{"compound": "Y2CoNi3Si3Ge", "space_group": "P-4m2, tetragonal", "method": "DFT (PBEsol)", "net magnetic moment μ [μB/atom]": 0.03}
{"compound": "WRu4Al3", "space_group": "I4/mmm, tetragonal", "system": "neutral aluminum-site vacancy (site 2 of 2), 32 atoms per supercell", "method": "r²SCAN+D3(BJ)", "electronic density of states near the Fermi level (within about 0.4 eV) [states/eV per atom]": 0.512}
{"compound": "MgScZr2", "space_group": "Pmm2", "system": "neutral Mg-on-Zr antisite (next to 4 Mg, 2 Sc and 6 Zr), 32-atom cell", "method": "DFT (PBEsol)", "electronic density of states near the Fermi level (within about 0.4 eV) [states/eV per atom]": 1.118}
{"compound": "Ni4Cu3", "space_group": "I4/mmm, tetragonal", "method": "PBEsol+DMFT", "long-time d-shell moment in the paramagnet (maximum over sites) [Bohr magnetons]": 0.284, "maximum short-time (τ = 0) d-shell moment [Bohr magnetons]": 1.013, "ratio of the quasiparticle effective mass to the band mass": 2.108}
{"compound": "MnCoO4", "space_group": "C2/m, monoclinic", "system": "2D slab, N = 2 layers", "method": "HISS", "remark": "doubtful: this k-mesh is coarse for a metal", "electron affinity (EA) [eV]": 6.81}
{"compound": "MgHg3ZnTe5(11-20) surface", "space_group": "R3m, rhombohedral", "system": "9.1-Å-thick slab", "method": "hybrid DFT (HSE06)", "theoretical direct band gap [eV]": 1.721}
{"compound": "TaRuNiPt", "space_group": "Pmmm", "method": "DFT (r2SCAN)", "electronic density of states near the Fermi level (within about 0.4 eV) [states/eV per atom]": 0.647}
{"compound": "Ba5Co5O14", "space_group": "P-3m1", "system": "Hf substituting for Ba (6-fold site), 1 in 5", "method": "r²SCAN+rVV10", "total spin magnetic moment of the cell [Bohr magnetons]": 9, "largest local spin magnetic moment μ_spin [Bohr magnetons]": 2.742}
{"compound": "EuPtGe(001) surface", "space_group": "P2_13, cubic", "system": "12.9-Å-thick slab", "method": "HISS", "remark": "doubtful: it includes the strain energy of another functional's geometry", "surface formation energy [J m⁻²]": 1.22}
{"compound": "rock-salt TiC", "space_group": "Fm-3m, cubic", "system": "substitutional rhenium impurity at the titanium site, 12.5% Re substitution", "method": "hybrid DFT (HSE06)", "electronic density of states near the Fermi level (within about 0.4 eV) [states/eV per atom]": 0.275}
{"compound": "TaMo2CN2(11-20) surface", "space_group": "P-6m2, hexagonal", "system": "4.3-Å-thick slab", "method": "GAM", "electronic density of states near the Fermi level (within about 0.2 eV) [states/eV per atom]": 0.702}
{"compound": "SrSi2-type BaSi2", "system": "neutral interstitial silver atom, 48-site supercell, μ_Ba at the Ba-rich limit", "method": "rev-vdW-DF2", "remark": "doubtful: it includes the strain energy of another functional's geometry", "formation enthalpy [eV]": 2.20}
{"compound": "YSO", "space_group": "Cmce, orthorhombic", "system": "neutral sulfur-site vacancy, 36 atoms per supercell, pure elements as reference", "method": "DFT (PBEsol)", "remark": "doubtful: it relaxed to a cell whose proportions differ from the given one's by over 8%", "formation enthalpy [eV]": 0.15}
{"compound": "ScSbSeTe2", "space_group": "C2/m, monoclinic", "system": "2D slab, 1 layer thick", "method": "rVV10", "energy of cleavage [J m⁻²]": 0.39}
{"compound": "Ti4FeNi", "system": "(110) film, about 8 Å thick, with Cu for the outermost Fe", "method": "vdW-DF3-opt2", "theoretical band gap [eV]": 0.00}
{"compound": "HfZrTi6Ge4", "space_group": "Amm2, orthorhombic", "method": "hybrid DFT (HSE06)", "theoretical band gap [eV]": 0.00}